Computed values

a 5-layer stack of MoS2 in AbA BaB CbC BaB AbA stacking, sites lettered from the bottom, anions in capitals; r²SCAN+rVV10 (remark: not checked against measurements); absolute Γ-point VBM position (referenced to the vacuum above): -5.539 eV; proportion of the valence-band-edge state localised in layer 1 from the bottom: 6 %; proportion of the valence-band-edge state localised in layer 2 from the bottom: 26 %; proportion of the valence-band-edge state localised in layer 3 from the bottom: 35 %; proportion of the valence-band-edge state localised in layer 4 from the bottom: 26 %; proportion of the valence-band-edge state localised in layer 5 from the bottom: 6 %
5-layer stack of WSe2 in AbA CaC AbA CaC AcA stacking, bottom-up stacking notation, uppercase anions; HSE06 on r²SCAN+rVV10 geometries (remark: not checked against measurements); absolute Γ-point VBM position (referenced to the vacuum above): -5.220 eV; proportion of the valence-band-edge state localised in layer 1 from the bottom: 6 %; proportion of the valence-band-edge state localised in layer 2 from the bottom: 26 %; proportion of the valence-band-edge state localised in layer 3 from the bottom: 41 %; proportion of the valence-band-edge state localised in layer 4 from the bottom: 23 %; proportion of the valence-band-edge state localised in layer 5 from the bottom: 4 %
bilayer of α-In2Se3-type Ga2S3 (fourfold side down) on α-In2Se3-type Ga2S3 (fourfold side up) in AcBbA CbBaC stacking, bottom-up stacking notation, uppercase anions; rev-vdW-DF2 with spin-orbit coupling (remark: not checked against measurements); VB maximum at 0.31 of the Γ-to-M segment (upper vacuum level set to zero): -6.955 eV; proportion of the valence-band-edge state localised in layer 1 from the bottom: 50 %; proportion of the valence-band-edge state localised in layer 2 from the bottom: 50 %; conduction band edge at Γ with respect to the vacuum level above the slab: -5.468 eV; layer 1 contribution to the CBM (layers counted from the bottom): 50 %; layer 2 contribution to the CBM (layers counted from the bottom): 50 %
a 4-layer stack of WS2 in AbA CaC AcA CaC stacking, sites lettered from the bottom, anions in capitals; HSE06 on r²SCAN+rVV10 geometries (remark: not checked against measurements); absolute Γ-point VBM position (referenced to the vacuum above): -5.555 eV; proportion of the valence-band-edge state localised in layer 1 from the bottom: 14 %; proportion of the valence-band-edge state localised in layer 2 from the bottom: 42 %; proportion of the valence-band-edge state localised in layer 3 from the bottom: 36 %; proportion of the valence-band-edge state localised in layer 4 from the bottom: 9 %; CBM at 0.53 of Γ→K vs. vacuum (top surface): -3.814 eV
antiparallel bilayer HfSe2 with AbC AcB stacking, out-of-plane pressure of 1 GPa, stacking labeled bottom to top, anions in uppercase; LDA (remark: not checked against measurements); absolute VBM position (referenced to the vacuum above): -5.447 eV; vacuum-aligned CBM (top-side vacuum reference): -5.273 eV
untwisted double-layer MoSe2 with staggered AbA BcB stacking order, -2% equibiaxial strain, bottom-up stacking notation, uppercase anions; optB86b-vdW (remark: not checked against measurements); absolute VBM position (referenced to the vacuum above): -5.396 eV; vacuum-aligned CBM (top-side vacuum reference): -4.161 eV
single-layer NbOCl2 with the NbOI2-type structure, under +4% biaxial strain, relaxed from a polar initial structure; r²SCAN (remark: not checked against measurements); absolute VBM position (referenced to the vacuum above): -6.087 eV; vacuum-aligned CBM (top-side vacuum reference): -4.767 eV
a 5-layer stack of H-MoTe2 in AbA BcB CaC AbA BcB stacking, sites lettered from the bottom, anions in capitals; LDA (remark: not checked against measurements); absolute VBM position (referenced to the vacuum above): -5.074 eV; vacuum-aligned CBM (top-side vacuum reference): -4.393 eV
stack of α-In2Se3 (fourfold side down), α-In2Se3 (fourfold side up) and α-In2Se3 (fourfold side down) (bottom to top) in AbBcA CaBbC AbBcA stacking, bottom-up stacking notation, uppercase anions; LDA (remark: not checked against measurements); absolute VBM position (referenced to the vacuum above): -6.416 eV; vacuum-aligned CBM (top-side vacuum reference): -6.070 eV
5-layer stack of BN in Ab Bc Ca Ab Bc stacking, bottom-up stacking notation, uppercase anions; LDA (remark: not checked against measurements); absolute VBM position (referenced to the vacuum above): -5.542 eV; vacuum-aligned CBM (top-side vacuum reference): -1.807 eV
4-layer stack of InSe in AbbA BccB AbbA BccB stacking, bottom-up stacking notation, uppercase anions; HSE06 on r²SCAN+rVV10 geometries (remark: not checked against measurements); valence band edge vs. the vacuum level above the top surface (at 0.11 of the way along Γ→K): -5.927 eV; proportion of the valence-band-edge state localised in layer 1 from the bottom: 14 %; proportion of the valence-band-edge state localised in layer 2 from the bottom: 35 %; proportion of the valence-band-edge state localised in layer 3 from the bottom: 36 %; proportion of the valence-band-edge state localised in layer 4 from the bottom: 15 %; conduction band edge at Γ with respect to the vacuum level above the slab: -4.421 eV
antiparallel bilayer PtS2 with AbC AcB stacking, +4% equibiaxial strain, bottom-up stacking notation, uppercase anions; optB86b-vdW (remark: not checked against measurements); absolute VBM position (referenced to the vacuum above): -5.934 eV; vacuum-aligned CBM (top-side vacuum reference): -5.066 eV